DFT results

Task: estimate the DFT-HSE06 result for HgMgSi2Sb4 [I-4] (remark: doubtful).
Answer: electron band mass 0.07 m_0